Computed values

Formula  Space group  Theory  Result
LaRh3Sn2  P6/mmm, No. 191  r2SCAN  mean La Bader volume 22.7 Å³; mean Rh Bader volume 20.7 Å³; mean Sn Bader volume 17.9 Å³
Rb4KCuSb2  R-3m, No. 166  r2SCAN+rVV10  mean Rb Bader volume 31.8 Å³; mean K Bader volume 26.6 Å³; mean Cu Bader volume 27.3 Å³; mean Sb Bader volume 63.0 Å³
Li3Rh2PuS6  C2/m  r2SCAN  mean Li Bader volume 3.7 Å³; mean Rh Bader volume 14.1 Å³; mean Pu Bader volume 18.9 Å³; mean S Bader volume 24.5 Å³
HfFe2Pd8  C2/m, No. 12  r2SCAN  mean Hf Bader volume 12.2 Å³; mean Fe Bader volume 10.9 Å³; mean Pd Bader volume 16.3 Å³
CH3N5  P2_12_12_1, No. 19  r2SCAN+rVV10  mean C Bader volume 4.7 Å³; mean H Bader volume 2.5 Å³; mean N Bader volume 13.2 Å³
C6H3I3  P212121  r2SCAN+rVV10  mean C Bader volume 11.1 Å³; mean H Bader volume 6.6 Å³; mean I Bader volume 44.5 Å³
BaSrPd2P2  P-3m1, No. 164  r2SCAN  mean Ba Bader volume 25.9 Å³; mean Sr Bader volume 18.6 Å³; mean Pd Bader volume 22.9 Å³; mean P Bader volume 24.5 Å³
Y2Sc2Ge2C  I4/mmm, No. 139  r2SCAN  mean Y Bader volume 17.1 Å³; mean Sc Bader volume 10.7 Å³; mean Ge Bader volume 36.7 Å³; mean C Bader volume 16.3 Å³
Zr2CoZn  P4/mmm  r2SCAN  mean Zr Bader volume 15.8 Å³; mean Co Bader volume 18.9 Å³; mean Zn Bader volume 19.6 Å³
Au2SbSe  Cm, No. 8  r2SCAN  mean Au Bader volume 23.3 Å³; mean Sb Bader volume 24.8 Å³; mean Se Bader volume 25.5 Å³
La4Y3ScTe8  R-3m, No. 166  r2SCAN+rVV10  mean La Bader volume 25.0 Å³; mean Y Bader volume 17.1 Å³; mean Sc Bader volume 13.3 Å³; mean Te Bader volume 41.0 Å³
Sc2Ni9Al  P4/mmm, No. 123  r2SCAN  mean Sc Bader volume 9.2 Å³; mean Ni Bader volume 13.3 Å³; mean Al Bader volume 5.2 Å³